First-principles data

| Crystal | Theory | Remark | Energy of reaction with all species adsorbed separately [eV] |
|---|---|---|---|
| the reaction H2O* + O* → 2 OH* on Al-terminated θ-CuAl2(001) | RPBE//rev-vdW-DF2 | not checked against measurements | -0.20 |